DFT results

## Ga2TeS4 in C2/m
rev-vdW-DF2 results
compression modulus: 22 GPa

## stannite-type Cu2CdSnSe4, W_Cu center, substitution level 1/8
PBEsol results
substitution energy E_sub: 3.08 eV

## Sc5BiTe4 in Immm
HISS results
near-Fermi-level density of states (DOS, window half-width ≈ 0.4 eV): 0.540 states/eV per atom

## Sr4CaTe5(110) in I4/mmm, No. 139, 13.1 Å thick film
PBEsol results
computed Eg: 1.69 eV

## SrMg2F6 in P-31m, (11-20) surface, 7.9 Å film
HSE06 results
ionisation energy: 9.91 eV

## Sc3Pt2(10-10) in P-3m1, No. 164, 15.7 Å thick film
PBEsol results
work function Φ: 3.85 eV

## Zr2S3Se in Pmn21, No. 31, atomically thin sheet, layer count 1
r2SCAN+D3(BJ) results
computed Eg: 1.19 eV

## Co3CuAl3 in R3m, No. 160
PBEsol results
remark: doubtful
cell length a: 2.654 angstrom
c-axis lattice parameter: 42.29 angstrom

## WGeSi in P4mm, No. 99, Al_Si center (next to 1 Ge, 4 Si and 5 W), substitution level 1/16
r2SCAN results
cell length a: 3.268 angstrom
c-axis lattice parameter: 16.04 angstrom
average distance from the impurity site to the 10 nearest atoms: 2.653 angstrom
relative change in mean atomic volume: 0.282 %

## Ta2W3C5 in Cm, No. 8, Mo_W center (site 2 of 2), substitution level 1/9
r2SCAN results
substitution energy E_sub: 0.00 eV

## LaNiSb2 in P4/nmm, No. 129
HSE06 results
near-Fermi-level density of states (DOS, window half-width ≈ 0.4 eV): 0.425 states/eV per atom

## La3P2(11-20) in R-3m, No. 166, 8.3 Å thick film
HSE06 results
computed Eg: 0.00 eV